## PtSrTi in P4/nmm, in the unit cell of SrHfPt
LAK results
density of states within about 0.2 eV of the Fermi energy: 1.052 states/eV per atom

## AgGe₂Zr in P4/nmm
r2SCAN results
density of states within about 0.2 eV of the Fermi energy: 0.400 states/eV per atom

## CCuLa₂Pt in P4/mmm, in the unit cell of La₂CoCuC
vdW-DF results
density of states within about 0.2 eV of the Fermi energy: 0.733 states/eV per atom

## Al₂Co₃W in P4/mmm, ε_biax = +0.75% in the (001) plane
HSE06 results
density of states within about 0.2 eV of the Fermi energy: 0.166 states/eV per atom
elastic strain energy: 2.068 meV per atom
mean in-plane stress σ∥ (positive = tensile): 3.772 GPa

## CMgTiZr₂ in P4/mmm, in the unit cell of MgScZr₂C
r2SCAN results
density of states within about 0.2 eV of the Fermi energy: 0.561 states/eV per atom
Drude plasma energy ħω_p averaged over directions: 3.345 eV
intraband plasma energy for polarisation parallel to the basal plane: 3.256 eV
c-axis unscreened plasma energy: 3.515 eV
ρ0λ averaged over transport directions: 17.07 10⁻¹⁶ Ω m²
resistivity–mean free path product in the basal plane: 18.61 10⁻¹⁶ Ω m²

## AsCuOPd in P4/nmm
SCAN results
density of states within about 0.2 eV of the Fermi energy: 0.533 states/eV per atom

## HfSi₄W₂Zr in Pm
HSE06 results
density of states within about 0.2 eV of the Fermi energy: 0.111 states/eV per atom

## CaIr₂Ti₂ in I4/mmm
optB88-vdW results
density of states within about 0.2 eV of the Fermi energy: 0.844 states/eV per atom

## NbNiCo4 in F-43m, on the lattice of NbIrCo4
r2SCAN+rVV10 results
density of states within about 0.2 eV of the Fermi energy: 1.128 states/eV per atom
spin polarisation in the vicinity of the Fermi level: -58.12 %
highest spin moment of any atom: 1.821 Bohr magnetons

## As₄Ga₂InSb in Pmm2, in the unit cell of InGa₂AlAs₄
PBEsol results
density of states within about 0.2 eV of the Fermi energy: 0.372 states/eV per atom

## Ge₂MoNi₂Pd in P4mm, uniaxial strain ε = -1.5% along [001]
rev-vdW-DF2 results
density of states within about 0.2 eV of the Fermi energy: 0.826 states/eV per atom

## Al₃B₂N₄Sb in R3m
HSE06 results
density of states within about 0.2 eV of the Fermi energy: 0.063 states/eV per atom

## CGe₃Si₄ in Amm2, pressure: 6 GPa
PBEsol results
density of states within about 0.2 eV of the Fermi energy: 0.093 states/eV per atom

## MoN₃Ta₂ in R32
r2SCAN+SOC results
density of states within about 0.2 eV of the Fermi energy: 0.366 states/eV per atom

## CNNbZr in R3m
r2SCAN results
density of states within about 0.2 eV of the Fermi energy: 0.332 states/eV per atom
Fermi-surface average of vF: 6.629 10⁵ m/s

## Ti3Ir2PdGaAl2 in Amm2
GAM results
remark: doubtful: it relaxed to a cell whose proportions differ from the given one's by over 8%
density of states within about 0.2 eV of the Fermi energy: 0.753 states/eV per atom

## Ga2SbN2As in P3m1
PBEsol results
density of states within about 0.2 eV of the Fermi energy: 0.151 states/eV per atom
GH: 34.93 GPa
VRH-averaged elastic modulus E: 92.75 GPa
C11: 146.0 GPa
C12: 101.3 GPa
C13: 41.56 GPa

## Cd₂SSe₂Sn₂Te in Pmm2
LDA results
density of states within about 0.2 eV of the Fermi energy: 0.216 states/eV per atom

## MoTa₅ in C2/m
HSE06 results
density of states within about 0.2 eV of the Fermi energy: 0.795 states/eV per atom
GH: 78.91 GPa
VRH-averaged elastic modulus E: 210.7 GPa
isotropic Poisson ratio (VRH): 0.335
polycrystalline longitudinal elastic wave velocity vl: 4.501 km/s
polycrystalline transverse sound velocity: 2.241 km/s

## Pt₂RhZn in Cmmm, ε_biax = -3% in the (001) plane
r2SCAN+SOC results
density of states within about 0.2 eV of the Fermi energy: 0.755 states/eV per atom
Fermi-surface average of vF: 4.678 10⁵ m/s
elastic strain energy: 35.28 meV per atom
mean in-plane stress σ∥ (positive = tensile): -12.63 GPa

## MoSi₆W₂ in Fmmm
PBEsol results
density of states within about 0.2 eV of the Fermi energy: 0.080 states/eV per atom
GH: 197.6 GPa
VRH-averaged elastic modulus E: 460.0 GPa
isotropic Poisson ratio (VRH): 0.164
polycrystalline longitudinal elastic wave velocity vl: 7.497 km/s
polycrystalline transverse sound velocity: 4.752 km/s

## As₂LaMgNi₂ in P-3m1
HISS results
density of states within about 0.2 eV of the Fermi energy: 0.313 states/eV per atom

## RhSnZn in F-43m, in the unit cell of AgZnSn
SCAN+rVV10 results
density of states within about 0.2 eV of the Fermi energy: 0.538 states/eV per atom
Fermi-surface average of vF: 7.919 10⁵ m/s

## NSiTi₂ in P6₃/mmc
r2SCAN-L results
density of states within about 0.2 eV of the Fermi energy: 0.376 states/eV per atom

## Mo4Pt3Cu in Cmm2, on the lattice of Mo4Pt3Ag
vdW-DF-cx results
density of states within about 0.2 eV of the Fermi energy: 0.684 states/eV per atom

## AlTa in Cmmm
LDA results
density of states within about 0.2 eV of the Fermi energy: 0.351 states/eV per atom
Fermi-surface average of vF: 5.916 10⁵ m/s

## MoSiTa₂ in Ama2
PBEsol results
remark: doubtful: the average over energy may be far from the value at the Fermi level itself, and can even change the other way
density of states within about 0.2 eV of the Fermi energy: 0.514 states/eV per atom

## Ni2Cu2Al in I4/mmm, +2% biaxial strain in the (001) plane
HSE06 results
remark: doubtful: it relaxed to a cell whose proportions differ from the given one's by over 8%
density of states within about 0.2 eV of the Fermi energy: 0.273 states/eV per atom
elastic strain energy: 1.586 meV per atom
mean in-plane stress σ∥ (positive = tensile): 0.531 GPa

## ordered In₀.₅Al₀.₅Au in P4/mmm
PBEsol results
density of states within about 0.2 eV of the Fermi energy: 0.376 states/eV per atom
Fermi-surface average of vF: 10.34 10⁵ m/s

## CaHfSb₂ in R3m
MS0 results
density of states within about 0.2 eV of the Fermi energy: 0.262 states/eV per atom
Fermi-surface average of vF: 6.149 10⁵ m/s

## MoPd in Pmma
revTPSS results
density of states within about 0.2 eV of the Fermi energy: 0.821 states/eV per atom
Fermi-surface average of vF: 3.728 10⁵ m/s

## AuCa₂Co₃ in R-3m, ε_biax = -2% in the (10-10) plane
PBEsol results
density of states within about 0.2 eV of the Fermi energy: 0.842 states/eV per atom
spin polarisation in the vicinity of the Fermi level: -52.55 %
highest spin moment of any atom: 1.378 Bohr magnetons
elastic strain energy: 7.065 meV per atom
mean in-plane stress σ∥ (positive = tensile): -3.548 GPa